Calculated properties

formula & symmetry & case & method & remark & result \\
\hline
Ge3Si3N8 & Pm & +2.4% biaxial strain in the (100) plane, other dimensions held & PBE+D3(BJ) & - & hole effective mass mh* harmonically averaged over directions 1.156 m0 \\
CdSnMgO3 & P4mm & at 2 GPa & PBE+D3(BJ) & - & hole effective mass mh* harmonically averaged over directions 0.650 m0 \\
CdZnSiO4 & Pmma & - & PBEsol & doubtful & hole effective mass mh* harmonically averaged over directions 2.560 m0 \\
ZnFe2HfO6 & R3 & - & PBE & - & hole effective mass mh* harmonically averaged over directions 2.054 m0; modulus of rigidity (Hill average) 52.16 GPa; Young's modulus (Voigt–Reuss–Hill average) 141.3 GPa; elastic stiffness constant C11 276.9 GPa; elastic stiffness constant C12 146.3 GPa \\
InAlO3 & R3c & +0.5% biaxial strain in the (10-10) plane & LDA & - & hole effective mass mh* harmonically averaged over directions 2.472 m0; strain-induced change in total energy 0.549 meV atom⁻¹; direction-averaged in-plane stress σip (positive for tension) 1.724 GPa \\
Ba3B2N4 & P2_12_12_1 & +2.4% biaxial strain in the (001) plane, other dimensions held & PBEsol & doubtful & hole effective mass mh* harmonically averaged over directions 4.415 m0; strain-induced change in total energy 8.667 meV atom⁻¹ \\
SnO2 & P6222 & - & PBE & doubtful & hole effective mass mh* harmonically averaged over directions 6.493 m0 \\
SnSi3O8 & C2 & -2.4% biaxial strain in the (001) plane & PBEsol & - & hole effective mass mh* harmonically averaged over directions 3.485 m0; strain-induced change in total energy 2.562 meV atom⁻¹; direction-averaged in-plane stress σip (positive for tension) -0.767 GPa \\